Computed values

MgTa4InC2 in P-6m2 by r²SCAN -> DOS within ~0.2 eV of E$_{F}$ 0.389 states/eV per atom